Calculated properties

[DFT (PBE)] NiPdSi₂ (Pmc2₁, No. 26): average volume per atom = 13.6 A^3/atom